{"compound": "hydroxylated α-cristobalite SiO₂(101) (single silanols, 4.9 OH/nm²)", "system": "band of the Hf-S stretch of SH bonded to Hf (mixed with the torsion of SH bonded to Hf; one mode per cell) at the reacting site after the step O-HfBr3* + H2S → O-HfBr2(SH)* + HBr (earlier: HfBr4 binds at O-H and loses Br as HBr), 1.6 nm² surface cell", "method": "HSE06-D3(BJ)", "remark": "not checked against measurements; the product may have lower forms; less sure, as it couples to atoms that were held", "IR intensity per cell with the field normal to the surface [km/mol]": 0.0}
{"compound": "OH-terminated m-HfO₂(1̄11) (terminal OH: 2.3 nm⁻², bridging OH: 2.3 nm⁻²)", "system": "C atom (in C11H19O2; bonded to O and 2 C; one of 2 alike) of reacted 2,2,6,6-tetramethyl-3,5-heptanedione (enol) (split into C11H19O2 (on Hf) and H (on O)), θ = 0.57 nm⁻²", "method": "PBEsol ΔSCF on r2SCAN+rVV10 geometries", "remark": "not checked against measurements; other products may be lower", "core-level C 1s binding-energy shift (relative to C bonded to O and 2 C in gaseous Hthd, a mean over 2 such atoms) [eV]": -0.40}
{"compound": "amorphous-phase SrTiO₃", "system": "reaction Sr-O + HF → Sr-F + H-O of one molecule with one Sr-O bond, one 2.54 Å bond taken as a low-product site, its attacked Sr bound to 7 O and its leaving O bound to 1 Ti and 3 Sr at 100°, 104° and 146° to the bond", "method": "PBE0-D3(BJ) on r2SCAN+rVV10 geometries", "remark": "a learned potential made the glass; the molecule falls apart with no barrier; the attacked bond doesn't fully break", "calculated product-state energy gap of the cell at the Gamma point [eV]": 5.64}
{"compound": "one Si atom on free-standing graphene with a six-atom hole (one ring) whose 6 rim atoms are replaced by N", "method": "RPBE-D3(0) on r2SCAN+rVV10 geometries", "remark": "barely checked against measurements", "energy of the most stable site referenced to the pristine-sheet adatom [eV]": -4.30}
{"compound": "a-Ga-Zn-O (cation ratio Ga:Zn = 2:1)", "system": "O atom (bonded to 1 Ga and 2 Zn; 2.23 Å from the defect) at interstitial H (charge -1; as a hydroxyl; nearest metals Ga at 2.4 Å, Zn at 2.5 Å, Zn at 3.1 Å, Ga at 3.1 Å and Zn at 3.2 Å)", "method": "HSE06 on r2SCAN geometries", "remark": "such values missed their lab check; a learned potential made the glass; it may ionize in a larger cell; metals trap two of the electrons", "¹⁷O quadrupole coupling C_Q (eQV_zz/h) [MHz]": 4.36}
{"compound": "zinc blende ZnS", "space_group": "F4̄3m", "system": "Ag_Zn–V_Zn center, global-minimum configuration found for each charge state", "method": "DD-r2SCAN", "remark": "the pair may not be bound; not checked against measurements", "E(−2/−3) - E_VBM [eV]": 2.14, "pressure dependence of the (-2/-3) level above EV, d(ET − EV)/dP [meV/GPa]": 9, "pressure coefficient of the (-2/-3) transition level relative to the conduction band, as depth below the CBM [meV/GPa]": 52}
{"compound": "gaseous InCl3(CO)", "system": "name: carbonyltrichloroindium", "method": "ωB97M-V//ωB97X-D3(BJ)", "remark": "not checked against measurements", "adiabatic electron affinity for forming the anion as weakly bound fragments [eV]": 2.14, "VDE (fragmented anion, loosely held together) [eV]": 3.48}
{"compound": "monoclinic Ga₂O₃", "system": "Nb_Ga, Ga_oct site, q = +1, 1 unpaired electron, phonon–free-carrier scattering neglected, directional average", "method": "r2SCAN + T-matrix and Boltzmann transport", "remark": "this method missed its lab check on dopants that give free carriers; the defect's scattering is probably a little low; leaves out scattering by the defect's spin or reorientation", "defect density threshold for 10% suppression of κph at T = 300 K [cm⁻³]": 1.1e+20}
{"compound": "monoclinic ZrO2", "space_group": "P21/c", "system": "Cl on O's site next to Hf on Zr's site, charge 0, spin 1/2, on the O site with 3 Zr at a mean 2.09 Å, about C1 symmetry, nucleus: Zr with 7 O at 2.03 to 2.32 Å, 4.02 Å from the atom with the most spin", "method": "HSE06", "N↑ − N↓ in the atom's Voronoi cell [electrons]": 0.023, "s-orbital spin population in the atom's PAW sphere [electrons]": 0.001, "d-projected spin magnetization within the atom's PAW sphere [electrons]": 0.018}
{"compound": "heavily I-doped In₂O₃ (Ia-3) with 1.04% substitution on the O sublattice (4.8×10²⁰ cm⁻³)", "system": "periodic array of neutral dopants, at the undoped r2SCAN lattice, site symmetry 1", "method": "r²SCAN", "remark": "not checked against measurements", "average distance from I to its nearest neighbors [Å]": 2.688, "shortest nearest-neighbour bond length at the iodine atom [Å]": 2.565, "longest bond length around I [Å]": 2.805, "shift of I away from its nominal lattice site [Å]": 0.47, "avg. NN bond length of the replaced host atom (undoped) [Å]": 2.188}
{"compound": "alpha-Al₂O₃", "system": "Hf_Al–Hᵢ center, charge -1, spin 1/2, about C1 symmetry, nucleus: Al with 6 O at 1.83 to 2.00 Å, 2.89 Å from the atom with the most spin", "method": "HSE06", "²⁷Al nuclear quadrupole coupling constant (NQCC) [MHz]": -4.75, "ηQ": 0.38, "N↑ − N↓ in the atom's Voronoi cell [electrons]": 0.006, "s-orbital spin population in the atom's PAW sphere [electrons]": 0.002, "d-projected spin magnetization within the atom's PAW sphere [electrons]": 0.002}
{"compound": "TaC", "space_group": "Fm-3m", "system": "Br migration by the interstitial mechanism, at rest Br takes a site of C and pushes that atom out, under 1 bar of Br2, as if the solution stayed dilute and no compound formed", "method": "PBEsol + harmonic transition-state theory on rescaled r2SCAN geometries and vibrations", "remark": "not checked against measurements; the small cell strains the interstitial, raising its energy; the small cell strains the saddle, raising its energy; a lower path may have been missed", "common logarithm of the permeability coefficient in atoms per metre per second at 100 °C": -182.2, "common logarithm of the permeability coefficient in atoms per metre per second at 400 °C": -93.4, "common logarithm of the permeability coefficient in atoms per metre per second at 800 °C": -52.1}
{"compound": "the aqueous cleavage of the Si-N bond of SiCl(OH)2-NHSiH3 (a cluster model of nitride with leftover Cl) by HF2⁻ with NH4⁺", "system": "3 further explicit waters, etchant at 1 mol/L, its parts already together, associative path", "method": "PBE0-D3(BJ)/SMD//B3LYP-D4", "remark": "this method missed its lab check", "relative free energy of the product complex (PC) at 25 °C, with the sum of the isolated reactants set to zero [kJ mol⁻¹]": -40.7}
{"compound": "bare GaN(10-10)", "system": "reaction Si2Cl6 → SiCl3* + SiCl3* (dissociative adsorption; SiCl3 = trichlorosilyl), 0.99 nm² cell", "method": "rev-vdW-DF2//r2SCAN+rVV10", "remark": "not checked against measurements", "reaction energy ΔE (separated reactants → product) [eV]": -2.71}
{"compound": "InGaZnO4", "space_group": "P2/m", "system": "Li on Zn's site next to Li on Zn's site, with its cations ordered, net spin 0 μB at charge 0 and 1 μB at charge -1, in a metastable form at charge -1", "method": "HISS", "remark": "one vibration describes it poorly; from an extrapolated curve; such barriers missed their lab check, and real ones can be far lower", "electron capture barrier Eb (classical, CCD, initial charge state q = 0) [eV]": 0.59, "Marcus barrier for electron capture in charge state 0 [eV]": 0.12, "hole capture barrier from Marcus theory (initial charge state -1) [eV]": 0.46}
{"compound": "β-Si₃N₄(0001) surface with 6.0 NH₂ groups and 6.0 NH groups per nm²", "system": "etch step (*N)2(*NH)Si(OCH3) + HF(g) → (*N)2(*NH)SiF + CH3OH(g) (HF replacing OCH3), cell area 1.50 nm²", "method": "RPBE//r2SCAN+rVV10", "remark": "r2SCAN+rVV10 missed its lab check on barriers", "barrier height ΔE‡ above the adsorbed pre-reaction complex [eV]": 2.08}